First-principles data

monoclinic RhSbSe4 (space group C2/m), two-dimensional crystal, 2 layers by PBEsol+DMFT → largest long-lived d-shell local moment in the paramagnetic state 0.011 μ_B, max. instantaneous d moment 1.200 μ_B
orthorhombic TaFeAs (space group Pnma), vanadium incorporated on the tantalum sublattice, 1 in 8 by PBEsol+DMFT → largest long-lived d-shell local moment in the paramagnetic state 0.650 μ_B, max. instantaneous d moment 2.020 μ_B
hexagonal Ba3CaRu2O9 (space group P6_3/mmc) by PBEsol+DMFT (remark: not the ground state) → largest long-lived d-shell local moment in the paramagnetic state 1.582 μ_B, max. instantaneous d moment 2.136 μ_B
cubic Cu6InO8 (space group Fm-3m) by PBEsol+DMFT → largest long-lived d-shell local moment in the paramagnetic state 0.555 μ_B, max. instantaneous d moment 0.902 μ_B